| formula | functional | remark | migration barrier of the interstitial F (along [1-12]) [eV] | migration barrier of the interstitial F (along [1-1-1]) [eV] |
|---|---|---|---|---|
| F diffusion along the Σ3 (110) twist grain boundary in bcc W | PBEsol | the same calculation in r2SCAN missed its lab check | 0.72 | 0.76 |